Calculations on In5P3As2 [No. 119] with PBEsol (remark: without LO-TO splitting) yield an ω_max(Γ) of 318 cm⁻¹.
Calculations on SrZrCu2 [No. 123] with HSE06 (remark: without LO-TO splitting) yield an ω_max(Γ) of 164 cm⁻¹.
Calculations on GaAl2N3 [No. 44] ((001) biaxial strain, ε = +2%) with PBEsol (remark: without LO-TO splitting) yield an ω_max(Γ) of 699 cm⁻¹.
Calculations on NbMnFeSn [No. 216] with LDA (remark: without LO-TO splitting) yield an ω_max(Γ) of 278 cm⁻¹.
Calculations on HgZnSe2 [No. 156] (in the unit cell of HgZnS2) with PET-OMAD-S (machine-learned potential) (remark: without LO-TO splitting) yield an ω_max(Γ) of 277 cm⁻¹.
With r2SCAN, we obtain for Nb2As [I4/mmm] (remark: without LO-TO splitting) an ω_max(Γ) of 297 cm⁻¹.
With PBEsol, we obtain for TiTa2W3 [No. 123] (remark: without LO-TO splitting) an ω_max(Γ) of 275 cm⁻¹.
Calculations on zinc silicon nitride [No. 122] with PET-OMAD-S (machine-learned potential) (remark: without LO-TO splitting) yield an ω_max(Γ) of 870 cm⁻¹.
Calculations on AgCuHgGeSe4 [No. 82] with r2SCAN (remark: without LO-TO splitting) yield an ω_max(Γ) of 260 cm⁻¹.
Calculations on Zn5SSe2Te2 [No. 160] with PBEsol (remark: without LO-TO splitting) yield an ω_max(Γ) of 312 cm⁻¹.
Calculations on TiSi4C5 [No. 82] ((001) biaxial strain, ε = +3.6%) with r2SCAN (remark: without LO-TO splitting) yield an ω_max(Γ) of 783 cm⁻¹.
With SevenNet-l3i5 (machine-learned potential), we obtain for Ti4ZrN4 [No. 87] (remark: without LO-TO splitting) an ω_max(Γ) of 557 cm⁻¹.
With r2SCAN, we obtain for ZnHg3Se2Te2 [No. 35] (remark: without LO-TO splitting) an ω_max(Γ) of 192 cm⁻¹.
Calculations on Sc3As2 [No. 166] with LDA (remark: without LO-TO splitting) yield an ω_max(Γ) of 273 cm⁻¹.
With r2SCAN, we obtain for CsMgBeCl5 [No. 1] (remark: without LO-TO splitting) an ω_max(Γ) of 635 cm⁻¹.
With rev-vdW-DF2, we obtain for Ca2AgIn [No. 123] (remark: without LO-TO splitting) an ω_max(Γ) of 171 cm⁻¹.